When lone magnesium atom on a free-standing one-layer 1H-MoSe₂ membrane with one missing Se atom in the top face (at the first-order saddle point of the penetration path) is calculated with r2SCAN+rVV10 (remark: the spin state depends on the k-mesh), the μ_Mg (Hirshfeld) is 0.06 μB and the total magnetization is 0 μB.